Relaxed structures from a DFT study of P at the coincidence interface of Ir(111) with N-terminated wurtzite AlN(000-1)

They can include metastable forms and reference structures, such as a clean host or a free molecule. Learned potentials proposed many of the starting structures, and made any amorphous part.

A periodic cell (Al36Ir69N36P), relaxed in r2SCAN with the first 30 atoms held:
142
Lattice="8.1561 4.7089 0 -8.1561 4.7089 0 0 0 23.4527" pbc="T T T"
N -0.908 1.564 20.079
N -3.626 3.134 20.088
N 1.811 3.134 20.088
N -3.626 6.273 20.079
N 1.811 6.273 20.079
N -0.908 7.843 20.088
N -6.345 4.703 20.174
N -0.908 4.703 20.174
N 4.53 4.703 20.174
Al -2.703 1.592 20.73
Al 2.735 1.592 20.73
Al 0.014 3.104 20.73
Al -2.753 4.704 20.73
Al 2.684 4.704 20.73
Al 8.121 4.704 20.73
Al 0.016 6.301 20.73
Al -2.704 7.813 20.73
Al 2.733 7.813 20.73
Ir -2.273 2.333 23.183
Ir 3.165 2.333 23.183
Ir 0.44 2.362 23.183
Ir -6.345 4.703 23.171
Ir -3.609 4.707 23.183
Ir -0.908 4.703 23.171
Ir 1.828 4.707 23.183
Ir 4.53 4.703 23.171
Ir 7.265 4.707 23.183
Ir 0.446 7.042 23.183
Ir -2.278 7.071 23.183
Ir 3.159 7.071 23.183
Ir 1.829 1.544 1.921
Ir -0.907 1.551 1.938
Ir -4.99 3.896 1.923
Ir -2.263 3.919 1.925
Ir 0.443 3.898 1.923
Ir 3.176 3.914 1.924
Ir 5.886 3.896 1.92
Ir -3.618 6.256 1.937
Ir -0.889 6.253 1.924
Ir 1.818 6.254 1.933
Ir 4.547 6.251 1.921
Ir 0.454 8.626 1.924
Ir 0.472 0.762 4.13
Ir -3.609 3.106 4.113
Ir 1.824 3.109 4.113
Ir 4.529 3.115 4.143
Ir -4.969 5.45 4.14
Ir 5.91 5.449 4.136
Ir -2.236 5.471 4.139
Ir 3.192 5.462 4.135
Ir -0.896 7.816 4.126
Ir 1.809 7.809 4.121
Ir -0.898 3.11 4.155
Ir 0.47 5.447 4.151
Ir 0.465 2.312 6.341
Ir 3.197 2.316 6.348
Ir -6.33 4.656 6.306
Ir -3.597 4.667 6.332
Ir -2.233 7.031 6.336
Ir 3.195 6.996 6.315
Ir -2.257 2.312 6.352
Ir -0.883 4.671 6.367
Ir 1.833 4.673 6.363
Ir 4.549 4.666 6.352
Ir 7.267 4.67 6.358
Ir 0.471 7.029 6.362
Ir 1.764 1.507 8.474
Ir -4.959 3.861 8.463
Ir -0.911 1.538 8.604
Ir -2.229 3.842 8.565
Ir 3.168 3.812 8.621
Ir 0.486 3.917 8.578
Ir 5.956 3.902 8.574
Ir -3.572 6.237 8.554
Ir -0.919 6.245 8.595
Ir 1.83 6.245 8.622
Ir 4.52 6.222 8.566
Ir 0.475 8.553 8.6
P -4.671 5.049 10.407
Ir 0.293 0.555 10.747
Ir -2.402 5.231 10.748
Ir 0.342 5.728 10.741
Ir 5.776 5.703 10.74
Ir 2.116 7.854 10.72
Ir 2.389 2.311 10.813
Ir -0.573 3.119 10.764
Ir 4.842 3.162 10.755
Ir 3.042 5.211 10.769
N -0.006 0.077 12.75
N -2.713 1.581 12.738
N 0 6.296 12.726
N 2.662 1.704 12.847
N -5.494 3.218 12.759
N -0.084 3.199 12.802
N 5.398 3.18 12.751
N -2.742 4.795 12.773
N 2.715 4.82 12.808
Al -3.644 3.179 13.2
Al -0.915 7.889 13.199
Al -0.932 1.616 13.326
Al 1.744 3.257 13.314
Al -6.363 4.8 13.293
Al -0.948 4.772 13.302
Al 4.518 4.759 13.302
Al -3.67 6.341 13.314
Al 1.791 6.362 13.316
N -3.641 3.173 15.134
N -0.921 7.887 15.13
N -0.924 1.608 15.213
N 1.773 3.215 15.21
N 4.517 4.746 15.194
N -6.358 4.763 15.186
N -0.932 4.759 15.195
N -3.652 6.322 15.204
N 1.791 6.333 15.208
Al -0.012 0.029 15.748
Al -5.448 3.194 15.745
Al 5.428 3.181 15.749
Al -2.742 4.742 15.745
Al -2.743 1.607 15.753
Al 2.686 1.627 15.754
Al -0.033 3.193 15.773
Al 2.707 4.761 15.767
Al -0.025 6.321 15.754
N -0.004 0.014 17.643
N -2.738 1.587 17.646
N 2.698 1.591 17.649
N -5.446 3.173 17.642
N 5.429 3.167 17.644
N -2.727 4.725 17.642
N -0.019 6.297 17.648
N -0.02 3.17 17.66
N 2.718 4.734 17.657
Al -0.918 1.586 18.2
Al -3.636 3.158 18.212
Al 1.8 3.163 18.21
Al -6.353 4.73 18.237
Al -0.922 4.73 18.239
Al 4.523 4.727 18.239
Al -3.637 6.297 18.197
Al 1.803 6.303 18.2
Al -0.916 7.866 18.213

A slab (Al36Ir69N36P, net moment 0.9 μB), relaxed in r2SCAN with the first 30 atoms held:
142
Lattice="8.1561 4.7089 0 -8.1561 4.7089 0 0 0 34.36" pbc="T T F"
N -0.908 1.564 13.789
N -3.626 3.134 13.798
N 1.811 3.134 13.798
N -3.626 6.273 13.789
N 1.811 6.273 13.789
N -0.908 7.843 13.798
N -6.345 4.703 13.885
N -0.908 4.703 13.885
N 4.53 4.703 13.885
Al -2.703 1.592 14.441
Al 2.735 1.592 14.441
Al 0.014 3.104 14.441
Al -2.753 4.704 14.441
Al 2.684 4.704 14.441
Al 8.121 4.704 14.441
Al 0.016 6.301 14.441
Al -2.704 7.813 14.441
Al 2.733 7.813 14.441
Ir -2.273 2.333 16.893
Ir 3.165 2.333 16.893
Ir 0.44 2.362 16.893
Ir -6.345 4.703 16.882
Ir -3.609 4.707 16.893
Ir -0.908 4.703 16.882
Ir 1.828 4.707 16.893
Ir 4.53 4.703 16.882
Ir 7.265 4.707 16.893
Ir 0.446 7.042 16.893
Ir -2.278 7.071 16.893
Ir 3.159 7.071 16.893
P 3.622 3.131 5.65
N 2.851 1.796 6.381
N 5.165 3.132 6.377
N 2.851 4.468 6.377
N -0.011 0.01 6.522
N -5.421 3.133 6.521
N -0.01 6.258 6.52
N -2.709 1.583 6.605
N -0.02 3.133 6.609
N -2.712 4.687 6.609
Al -0.913 1.571 6.936
Al -3.618 3.133 6.935
Al -6.366 4.666 6.85
Al -0.911 4.697 6.929
Al 1.788 6.311 6.855
Al -0.864 7.842 6.855
Al 1.668 3.133 7.133
Al 4.602 4.829 7.124
Al -3.555 6.149 7.134
N -6.321 4.746 8.812
N 1.835 6.231 8.823
N -0.956 7.843 8.821
N -0.908 1.565 8.934
N -3.626 3.134 8.932
N -0.908 4.703 8.921
N 1.822 3.134 8.976
N 4.524 4.694 8.963
N -3.632 6.283 8.977
Al -2.71 1.582 9.448
Al -0.029 3.138 9.447
Al -2.703 4.68 9.448
Al -0.004 6.27 9.361
Al 2.716 7.846 9.361
Al 0.002 9.412 9.362
Al 2.717 4.712 9.495
Al -5.447 6.26 9.495
Al -2.712 7.848 9.495
N 0 6.277 11.317
N 2.702 7.85 11.317
N 0.013 9.401 11.318
N -0.006 3.142 11.368
N 5.438 3.142 11.384
N -2.711 4.702 11.368
N 2.723 4.708 11.384
N -5.447 6.26 11.384
N 5.431 6.266 11.369
Al -0.903 1.556 11.88
Al -3.636 3.134 11.885
Al 1.803 3.134 11.908
Al -6.353 4.69 11.92
Al -0.903 4.712 11.91
Al 4.534 4.71 11.938
Al -3.622 6.266 11.902
Al 1.804 6.286 11.889
Al -0.893 7.843 11.894
Ir -0.91 1.563 19.11
Ir 1.82 1.558 19.092
Ir -4.997 3.912 19.091
Ir -2.269 3.93 19.093
Ir 0.44 3.912 19.091
Ir 3.168 3.93 19.093
Ir 5.877 3.912 19.091
Ir -3.628 6.272 19.11
Ir -0.898 6.267 19.093
Ir 1.809 6.272 19.11
Ir 4.539 6.267 19.093
Ir 0.449 8.639 19.093
Ir 0.455 0.785 21.32
Ir -3.627 3.134 21.294
Ir -0.915 3.139 21.311
Ir 1.81 3.134 21.294
Ir 4.522 3.139 21.311
Ir -4.988 5.479 21.31
Ir -2.263 5.494 21.32
Ir 0.45 5.479 21.31
Ir 3.174 5.494 21.32
Ir 5.887 5.479 21.31
Ir -0.909 7.843 21.294
Ir 1.804 7.848 21.311
Ir -2.268 2.352 23.531
Ir 0.455 2.353 23.541
Ir 3.169 2.352 23.531
Ir -6.343 4.703 23.516
Ir -3.63 4.701 23.541
Ir -0.906 4.703 23.516
Ir 1.808 4.701 23.541
Ir 4.532 4.703 23.516
Ir 7.245 4.701 23.541
Ir -2.264 7.062 23.541
Ir 0.451 7.061 23.531
Ir 3.174 7.062 23.542
Ir -0.896 1.563 25.747
Ir -2.29 3.899 25.748
Ir 3.147 3.9 25.748
Ir -3.615 6.271 25.747
Ir 1.823 6.271 25.747
Ir 0.429 8.608 25.747
Ir 1.819 1.592 25.752
Ir -4.963 3.908 25.774
Ir 0.474 3.908 25.774
Ir 5.911 3.908 25.773
Ir -0.899 6.301 25.752
Ir 4.538 6.301 25.753
Ir 0.523 0.722 27.828
Ir -2.194 5.435 27.828
Ir 3.244 5.432 27.828
Ir -1.001 3.131 27.856
Ir 4.437 3.129 27.857
Ir -5.004 5.584 27.863
Ir 0.435 5.584 27.863
Ir 5.874 5.583 27.864
Ir 1.717 7.838 27.857

A slab (Al36Ir69N36P, net moment 5.9 μB), relaxed in r2SCAN with the first 30 atoms held:
142
Lattice="8.1561 4.7089 0 -8.1561 4.7089 0 0 0 34.36" pbc="T T F"
N -0.908 1.564 13.789
N -3.626 3.134 13.798
N 1.811 3.134 13.798
N -3.626 6.273 13.789
N 1.811 6.273 13.789
N -0.908 7.843 13.798
N -6.345 4.703 13.885
N -0.908 4.703 13.885
N 4.53 4.703 13.885
Al -2.703 1.592 14.441
Al 2.735 1.592 14.441
Al 0.014 3.104 14.441
Al -2.753 4.704 14.441
Al 2.684 4.704 14.441
Al 8.121 4.704 14.441
Al 0.016 6.301 14.441
Al -2.704 7.813 14.441
Al 2.733 7.813 14.441
Ir -2.273 2.333 16.893
Ir 3.165 2.333 16.893
Ir 0.44 2.362 16.893
Ir -6.345 4.703 16.882
Ir -3.609 4.707 16.893
Ir -0.908 4.703 16.882
Ir 1.828 4.707 16.893
Ir 4.53 4.703 16.882
Ir 7.265 4.707 16.893
Ir 0.446 7.042 16.893
Ir -2.278 7.071 16.893
Ir 3.159 7.071 16.893
N -2.717 1.568 6.5
N -5.436 6.277 6.5
N 0.001 6.277 6.5
N 0.001 3.136 6.635
N -2.719 4.707 6.635
N 2.718 4.707 6.635
N -2.718 7.845 6.635
N 2.72 7.845 6.635
N 0 9.415 6.635
Al -0.979 1.567 6.965
Al -3.588 3.074 6.965
Al 1.849 3.074 6.965
Al -6.307 4.769 6.956
Al -0.869 4.769 6.956
Al 4.568 4.769 6.956
Al -3.697 6.276 6.965
Al 1.74 6.276 6.965
Al -0.869 7.783 6.965
N -0.892 1.565 8.91
N -3.633 3.148 8.908
N 1.804 3.148 8.908
N -6.352 4.691 8.896
N -0.915 4.691 8.896
N 4.522 4.691 8.896
N -3.61 6.274 8.91
N 1.827 6.274 8.91
N -0.915 7.857 8.908
Al -5.441 6.271 9.41
Al -0.003 6.271 9.41
Al 5.434 6.271 9.41
Al -0.003 3.139 9.451
Al 5.435 3.139 9.451
Al -2.715 4.704 9.451
Al 2.722 4.704 9.451
Al 2.716 7.848 9.451
Al 0.004 9.413 9.451
N -5.443 6.266 11.341
N -0.006 6.267 11.341
N 5.431 6.267 11.34
N -5.442 3.142 11.362
N -0.005 3.143 11.362
N 5.432 3.142 11.362
N -2.711 4.703 11.362
N 2.726 4.703 11.362
N 0.008 9.412 11.362
Al -0.91 1.565 11.893
Al -3.625 3.132 11.898
Al 1.812 3.132 11.898
Al -6.343 4.706 11.927
Al -0.906 4.706 11.927
Al 4.531 4.706 11.927
Al -3.628 6.274 11.893
Al 1.809 6.274 11.893
Al -0.906 7.841 11.898
Ir -0.909 1.564 19.107
Ir 1.821 1.558 19.093
Ir -4.996 3.911 19.089
Ir -2.27 3.931 19.094
Ir 0.44 3.914 19.092
Ir 3.167 3.93 19.091
Ir 5.877 3.911 19.092
Ir -3.628 6.273 19.11
Ir -0.899 6.267 19.091
Ir 1.809 6.272 19.11
Ir 4.538 6.267 19.093
Ir 0.451 8.638 19.093
Ir 0.453 0.786 21.319
Ir -3.622 3.131 21.294
Ir -0.914 3.135 21.314
Ir 1.807 3.132 21.29
Ir 4.523 3.14 21.313
Ir -4.987 5.478 21.311
Ir -2.262 5.49 21.316
Ir 0.448 5.481 21.311
Ir 3.179 5.496 21.317
Ir 5.892 5.481 21.312
Ir -0.909 7.848 21.291
Ir 1.804 7.849 21.312
Ir -2.272 2.354 23.544
Ir 0.462 2.354 23.542
Ir 3.173 2.352 23.527
Ir -6.343 4.704 23.518
Ir -3.628 4.705 23.537
Ir -0.907 4.703 23.517
Ir 1.809 4.707 23.531
Ir 4.532 4.704 23.517
Ir 7.247 4.696 23.544
Ir -2.267 7.059 23.534
Ir 0.453 7.06 23.529
Ir 3.171 7.059 23.537
Ir 3.147 3.911 25.734
Ir -3.62 6.273 25.739
Ir -0.911 6.297 25.744
Ir 1.815 6.275 25.74
Ir -0.901 1.563 25.771
Ir 1.806 1.59 25.75
Ir -4.975 3.914 25.767
Ir -2.289 3.889 25.761
Ir 0.474 3.893 25.757
Ir 5.925 3.917 25.762
Ir 4.548 6.311 25.764
Ir 0.427 8.622 25.753
Ir 4.44 3.137 27.836
Ir -2.268 5.448 27.829
Ir 3.187 5.475 27.824
Ir 0.439 5.563 27.845
Ir 0.643 0.677 27.904
Ir -0.894 3.282 27.898
Ir 5.779 5.416 27.901
Ir -4.946 5.608 27.875
Ir 1.726 7.778 27.868
P -0.859 1.55 29.363

A slab (Al36Ir69N36P, net moment 0.1 μB), relaxed in r2SCAN with the first 30 atoms held:
142
Lattice="8.1561 4.7089 0 -8.1561 4.7089 0 0 0 34.36" pbc="T T F"
N -0.908 1.564 13.789
N -3.626 3.134 13.798
N 1.811 3.134 13.798
N -3.626 6.273 13.789
N 1.811 6.273 13.789
N -0.908 7.843 13.798
N -6.345 4.703 13.885
N -0.908 4.703 13.885
N 4.53 4.703 13.885
Al -2.703 1.592 14.441
Al 2.735 1.592 14.441
Al 0.014 3.104 14.441
Al -2.753 4.704 14.441
Al 2.684 4.704 14.441
Al 8.121 4.704 14.441
Al 0.016 6.301 14.441
Al -2.704 7.813 14.441
Al 2.733 7.813 14.441
Ir -2.273 2.333 16.893
Ir 3.165 2.333 16.893
Ir 0.44 2.362 16.893
Ir -6.345 4.703 16.882
Ir -3.609 4.707 16.893
Ir -0.908 4.703 16.882
Ir 1.828 4.707 16.893
Ir 4.53 4.703 16.882
Ir 7.265 4.707 16.893
Ir 0.446 7.042 16.893
Ir -2.278 7.071 16.893
Ir 3.159 7.071 16.893
P -3.602 6.247 5.328
N -2.859 4.948 6.396
N -5.172 6.276 6.413
N -2.854 7.612 6.411
N -5.434 3.138 6.506
N 0.005 3.139 6.537
N -0.005 6.274 6.501
N 5.431 6.274 6.529
N 2.718 4.704 6.585
N 0 9.411 6.594
Al -0.941 1.617 6.921
Al -3.651 3.139 6.857
Al 1.81 3.097 6.898
Al -6.257 4.691 6.891
Al -0.898 4.735 6.856
Al 4.567 4.694 6.889
Al 1.776 6.331 6.898
Al -0.938 7.76 6.895
Al -3.629 6.276 7.513
N -6.339 4.741 8.846
N -0.95 4.704 8.845
N 4.534 4.664 8.846
N -0.898 1.551 8.884
N 1.843 3.11 8.858
N -3.606 3.173 8.855
N 1.821 6.258 8.879
N -0.943 7.856 8.857
N -3.626 6.273 9.258
Al -5.429 3.141 9.364
Al -0.004 3.143 9.356
Al 2.726 4.697 9.415
Al -0.011 6.263 9.362
Al 5.429 6.274 9.351
Al 0.003 9.412 9.409
Al -2.678 4.64 9.55
Al 2.647 1.561 9.554
Al 5.466 3.198 9.554
N -5.441 3.147 11.32
N 0 3.145 11.315
N 2.729 4.697 11.342
N -0.011 6.268 11.319
N 5.426 6.265 11.313
N 0.01 9.406 11.336
N 2.68 1.556 11.423
N 5.448 3.17 11.423
N -2.694 4.676 11.424
Al -0.91 1.567 11.864
Al -3.633 3.115 11.901
Al 1.796 3.146 11.91
Al -6.355 4.686 11.939
Al -0.886 4.7 11.929
Al 4.527 4.724 11.94
Al -3.625 6.272 11.883
Al 1.809 6.277 11.864
Al -0.889 7.843 11.909
Ir -0.91 1.563 19.11
Ir 1.82 1.558 19.092
Ir -4.997 3.912 19.091
Ir -2.269 3.93 19.093
Ir 0.44 3.912 19.091
Ir 3.168 3.93 19.093
Ir 5.877 3.912 19.091
Ir -3.628 6.272 19.11
Ir -0.898 6.267 19.093
Ir 1.809 6.272 19.11
Ir 4.539 6.267 19.093
Ir 0.45 8.639 19.093
Ir 0.455 0.785 21.32
Ir -3.627 3.134 21.294
Ir -0.915 3.139 21.311
Ir 1.81 3.134 21.294
Ir 4.522 3.139 21.311
Ir -4.988 5.48 21.31
Ir -2.263 5.494 21.32
Ir 0.45 5.48 21.31
Ir 3.174 5.494 21.32
Ir 5.887 5.479 21.31
Ir -0.909 7.843 21.294
Ir 1.804 7.848 21.311
Ir -2.268 2.353 23.531
Ir 0.455 2.353 23.541
Ir 3.169 2.353 23.531
Ir -6.343 4.703 23.516
Ir -3.63 4.701 23.541
Ir -0.905 4.703 23.516
Ir 1.808 4.702 23.541
Ir 4.532 4.703 23.516
Ir 7.245 4.701 23.541
Ir -2.264 7.062 23.541
Ir 0.451 7.062 23.531
Ir 3.174 7.062 23.541
Ir -0.896 1.562 25.747
Ir -2.29 3.899 25.749
Ir 3.147 3.899 25.749
Ir -3.615 6.271 25.747
Ir 1.823 6.271 25.747
Ir 0.429 8.608 25.748
Ir 1.819 1.592 25.752
Ir -4.964 3.908 25.774
Ir 0.474 3.908 25.774
Ir 5.911 3.908 25.774
Ir -0.899 6.301 25.752
Ir 4.538 6.301 25.752
Ir 0.527 0.726 27.828
Ir -2.192 5.435 27.828
Ir 3.245 5.436 27.828
Ir -0.999 3.126 27.858
Ir 4.437 3.127 27.858
Ir -5.006 5.585 27.863
Ir 0.43 5.585 27.863
Ir 5.868 5.584 27.863
Ir 1.718 7.835 27.858

A slab (Al36Ir69N36P, net moment 2.8 μB), relaxed in r2SCAN with the first 30 atoms held:
142
Lattice="8.1561 4.7089 0 -8.1561 4.7089 0 0 0 34.36" pbc="T T F"
N -0.908 1.564 13.789
N -3.626 3.134 13.798
N 1.811 3.134 13.798
N -3.626 6.273 13.789
N 1.811 6.273 13.789
N -0.908 7.843 13.798
N -6.345 4.703 13.885
N -0.908 4.703 13.885
N 4.53 4.703 13.885
Al -2.703 1.592 14.441
Al 2.735 1.592 14.441
Al 0.014 3.104 14.441
Al -2.753 4.704 14.441
Al 2.684 4.704 14.441
Al 8.121 4.704 14.441
Al 0.016 6.301 14.441
Al -2.704 7.813 14.441
Al 2.733 7.813 14.441
Ir -2.273 2.333 16.893
Ir 3.165 2.333 16.893
Ir 0.44 2.362 16.893
Ir -6.345 4.703 16.882
Ir -3.609 4.707 16.893
Ir -0.908 4.703 16.882
Ir 1.828 4.707 16.893
Ir 4.53 4.703 16.882
Ir 7.265 4.707 16.893
Ir 0.446 7.042 16.893
Ir -2.278 7.071 16.893
Ir 3.159 7.071 16.893
P -4.526 4.704 5.411
N -5.339 3.343 6.394
N -3.004 4.704 6.375
N -5.339 6.065 6.395
N -0.013 3.119 6.494
N -0.012 6.288 6.492
N 5.42 3.129 6.617
N 2.721 4.704 6.562
N 5.419 6.279 6.612
N 8.128 4.704 6.689
Al 1.781 3.063 6.834
Al -0.902 4.704 6.803
Al 1.781 6.344 6.834
Al -0.953 1.617 6.95
Al 4.589 4.705 6.97
Al -0.951 7.79 6.95
Al -3.596 3.058 7.112
Al -6.396 4.703 7.142
Al -3.597 6.349 7.114
N 1.844 3.109 8.809
N -0.957 4.704 8.8
N 1.845 6.298 8.81
N -0.897 1.55 8.922
N 4.515 4.704 8.922
N -0.897 7.857 8.921
N -3.631 3.142 8.98
N -6.351 4.703 8.984
N -3.631 6.265 8.982
Al -0.001 3.148 9.343
Al -0.002 6.259 9.344
Al 5.441 3.152 9.437
Al 2.716 4.703 9.401
Al 5.44 6.256 9.436
Al 2.715 1.573 9.491
Al -2.706 4.703 9.484
Al 8.139 4.703 9.487
Al 2.717 7.834 9.491
N 0.002 3.15 11.307
N 2.712 4.703 11.332
N 0.001 6.258 11.307
N 2.707 1.565 11.383
N 5.436 3.145 11.363
N -2.703 4.703 11.382
N 5.434 6.263 11.362
N 2.708 7.843 11.383
N 0.004 9.412 11.387
Al -0.905 1.575 11.884
Al -3.62 3.127 11.902
Al 1.8 3.143 11.899
Al -6.35 4.703 11.939
Al -0.893 4.703 11.913
Al 4.526 4.703 11.913
Al -3.62 6.28 11.896
Al 1.801 6.264 11.893
Al -0.905 7.832 11.889
Ir -0.91 1.563 19.11
Ir 1.82 1.558 19.093
Ir -4.997 3.912 19.091
Ir -2.269 3.93 19.093
Ir 0.44 3.912 19.091
Ir 3.168 3.93 19.093
Ir 5.877 3.912 19.091
Ir -3.628 6.272 19.11
Ir -0.898 6.267 19.093
Ir 1.809 6.272 19.11
Ir 4.539 6.267 19.093
Ir 0.449 8.639 19.093
Ir 0.455 0.785 21.32
Ir -3.628 3.134 21.294
Ir -0.916 3.139 21.311
Ir 1.81 3.134 21.294
Ir 4.522 3.139 21.311
Ir -4.988 5.48 21.31
Ir -2.264 5.494 21.32
Ir 0.45 5.479 21.31
Ir 3.174 5.494 21.32
Ir 5.887 5.48 21.31
Ir -0.909 7.843 21.294
Ir 1.804 7.848 21.311
Ir -2.268 2.353 23.531
Ir 0.455 2.353 23.541
Ir 3.169 2.353 23.531
Ir -6.343 4.703 23.516
Ir -3.63 4.702 23.541
Ir -0.906 4.703 23.516
Ir 1.808 4.702 23.541
Ir 4.532 4.703 23.516
Ir 7.245 4.702 23.541
Ir -2.264 7.062 23.541
Ir 0.45 7.062 23.531
Ir 3.173 7.062 23.541
Ir -0.897 1.563 25.747
Ir -2.29 3.9 25.749
Ir 3.148 3.899 25.748
Ir -3.615 6.271 25.747
Ir 1.823 6.271 25.747
Ir 0.428 8.608 25.748
Ir 1.819 1.592 25.752
Ir -4.964 3.908 25.774
Ir 0.473 3.908 25.774
Ir 5.911 3.908 25.774
Ir -0.899 6.301 25.751
Ir 4.537 6.301 25.753
Ir 0.524 0.726 27.828
Ir -2.19 5.438 27.828
Ir 3.244 5.432 27.828
Ir -1 3.127 27.858
Ir 4.438 3.125 27.858
Ir -5.009 5.585 27.862
Ir 0.433 5.584 27.863
Ir 5.869 5.584 27.863
Ir 1.717 7.838 27.857

A slab (Al36Ir69N36P, net moment 2.9 μB), relaxed in r2SCAN with the first 30 atoms held:
142
Lattice="8.1561 4.7089 0 -8.1561 4.7089 0 0 0 34.36" pbc="T T F"
N -0.908 1.564 13.789
N -3.626 3.134 13.798
N 1.811 3.134 13.798
N -3.626 6.273 13.789
N 1.811 6.273 13.789
N -0.908 7.843 13.798
N -6.345 4.703 13.885
N -0.908 4.703 13.885
N 4.53 4.703 13.885
Al -2.703 1.592 14.441
Al 2.735 1.592 14.441
Al 0.014 3.104 14.441
Al -2.753 4.704 14.441
Al 2.684 4.704 14.441
Al 8.121 4.704 14.441
Al 0.016 6.301 14.441
Al -2.704 7.813 14.441
Al 2.733 7.813 14.441
Ir -2.273 2.333 16.893
Ir 3.165 2.333 16.893
Ir 0.44 2.362 16.893
Ir -6.345 4.703 16.882
Ir -3.609 4.707 16.893
Ir -0.908 4.703 16.882
Ir 1.828 4.707 16.893
Ir 4.53 4.703 16.882
Ir 7.265 4.707 16.893
Ir 0.446 7.042 16.893
Ir -2.278 7.071 16.893
Ir 3.159 7.071 16.893
P 3.622 3.131 5.65
N 2.851 1.796 6.381
N 5.165 3.132 6.377
N 2.851 4.468 6.377
N -0.011 0.01 6.522
N -5.421 3.133 6.521
N -0.01 6.258 6.52
N -2.709 1.583 6.605
N -0.02 3.133 6.609
N -2.712 4.687 6.609
Al -0.913 1.571 6.936
Al -3.618 3.133 6.935
Al -6.366 4.666 6.85
Al -0.911 4.697 6.929
Al 1.788 6.311 6.855
Al -0.864 7.842 6.855
Al 1.668 3.133 7.133
Al 4.602 4.829 7.124
Al -3.555 6.149 7.134
N -6.321 4.746 8.812
N 1.835 6.231 8.823
N -0.956 7.843 8.821
N -0.908 1.565 8.934
N -3.626 3.134 8.932
N -0.908 4.703 8.921
N 1.822 3.134 8.976
N 4.524 4.694 8.963
N -3.632 6.283 8.977
Al -2.71 1.582 9.448
Al -0.029 3.138 9.447
Al -2.703 4.68 9.448
Al -0.004 6.27 9.361
Al 2.716 7.846 9.361
Al 0.002 9.412 9.362
Al 2.717 4.712 9.495
Al -5.447 6.26 9.495
Al -2.712 7.848 9.495
N 0 6.277 11.317
N 2.702 7.85 11.317
N 0.013 9.401 11.318
N -0.006 3.142 11.368
N 5.438 3.142 11.384
N -2.711 4.702 11.368
N 2.723 4.708 11.384
N -5.447 6.26 11.384
N 5.431 6.266 11.369
Al -0.903 1.556 11.88
Al -3.636 3.134 11.885
Al 1.803 3.134 11.908
Al -6.353 4.69 11.92
Al -0.903 4.712 11.91
Al 4.534 4.71 11.938
Al -3.622 6.266 11.902
Al 1.804 6.286 11.889
Al -0.893 7.843 11.894
Ir -0.91 1.563 19.11
Ir 1.82 1.558 19.092
Ir -4.997 3.912 19.091
Ir -2.269 3.93 19.093
Ir 0.44 3.912 19.091
Ir 3.168 3.93 19.093
Ir 5.877 3.912 19.091
Ir -3.628 6.272 19.11
Ir -0.898 6.267 19.093
Ir 1.809 6.272 19.11
Ir 4.539 6.267 19.093
Ir 0.449 8.639 19.093
Ir 0.455 0.785 21.32
Ir -3.627 3.134 21.294
Ir -0.915 3.139 21.311
Ir 1.81 3.134 21.294
Ir 4.522 3.139 21.311
Ir -4.988 5.479 21.31
Ir -2.263 5.494 21.32
Ir 0.45 5.479 21.31
Ir 3.174 5.494 21.32
Ir 5.887 5.479 21.31
Ir -0.909 7.843 21.294
Ir 1.804 7.848 21.311
Ir -2.268 2.352 23.531
Ir 0.455 2.353 23.541
Ir 3.169 2.352 23.531
Ir -6.343 4.703 23.516
Ir -3.63 4.701 23.541
Ir -0.906 4.703 23.516
Ir 1.808 4.701 23.541
Ir 4.532 4.703 23.516
Ir 7.245 4.701 23.541
Ir -2.264 7.062 23.541
Ir 0.451 7.061 23.531
Ir 3.174 7.062 23.542
Ir -0.896 1.563 25.747
Ir -2.29 3.899 25.748
Ir 3.147 3.9 25.748
Ir -3.615 6.271 25.747
Ir 1.823 6.271 25.747
Ir 0.429 8.608 25.747
Ir 1.819 1.592 25.752
Ir -4.963 3.908 25.774
Ir 0.474 3.908 25.774
Ir 5.911 3.908 25.773
Ir -0.899 6.301 25.752
Ir 4.538 6.301 25.753
Ir 0.523 0.722 27.828
Ir -2.194 5.435 27.828
Ir 3.244 5.432 27.828
Ir -1.001 3.131 27.856
Ir 4.437 3.129 27.857
Ir -5.004 5.584 27.863
Ir 0.435 5.584 27.863
Ir 5.874 5.583 27.864
Ir 1.717 7.838 27.857
